{"compound": "Al9Nb2Ti", "space_group": "Fmmm", "method": "r²SCAN", "average distance between Nb and its 12 nearest neighbours [Å]": 2.823}
{"compound": "B4NbZr", "space_group": "Pmmm", "system": "m/n superlattice, m = 1, n = 1", "method": "r²SCAN", "average distance between Nb and its 12 nearest neighbours [Å]": 2.487}
{"compound": "Mg3TaNb2Pt6", "space_group": "Cmmm", "method": "r²SCAN", "average distance between Nb and its 12 nearest neighbours [Å]": 2.832}
{"compound": "HfMoNb4", "space_group": "Amm2", "method": "r²SCAN", "average distance between Nb and its 12 nearest neighbours [Å]": 3.001}